Simulation summary

## LaYRu<sub>2</sub>Co<sub>2</sub>B<sub>4</sub> (C222)
LDA results
N(E) within ~0.2 eV of E<sub>F</sub>: 0.279 states/eV per atom

## HfFeNiSi2 (I-4m2), -2.4% uniaxial strain along [001], other dimensions held
r²SCAN results
N(E) within ~0.2 eV of E<sub>F</sub>: 0.506 states/eV per atom
strain energy per atom: 8.942 meV per atom
applied uniaxial stress (σ > 0 for tension): -8.977 GPa

## B2 RuAl
HSE06 results
N(E) within ~0.2 eV of E<sub>F</sub>: 0.632 states/eV per atom
Fermi velocity averaged over the Fermi surface: 6.712 10⁵ m/s

## NiAu<sub>2</sub>CuSn<sub>2</sub> (Immm), at a pressure of 8 GPa
PBEsol results
N(E) within ~0.2 eV of E<sub>F</sub>: 0.393 states/eV per atom

## NiCu3Ag2 (P-3m1)
MS2 results
N(E) within ~0.2 eV of E<sub>F</sub>: 0.469 states/eV per atom

## MgScPtCu (F-43m)
HSE06 results
N(E) within ~0.2 eV of E<sub>F</sub>: 0.485 states/eV per atom
Fermi velocity averaged over the Fermi surface: 7.144 10⁵ m/s

## HfPd (P2<sub>1</sub>/m)
r2SCAN+SOC results
N(E) within ~0.2 eV of E<sub>F</sub>: 0.582 states/eV per atom
Fermi velocity averaged over the Fermi surface: 3.279 10⁵ m/s

## MoFe<sub>4</sub> (I4/m)
r²SCAN results
remark: doubtful
N(E) within ~0.2 eV of E<sub>F</sub>: 0.529 states/eV per atom
spin polarization near the Fermi level: 7.76 %
maximum local spin moment: 2.575 Bohr magnetons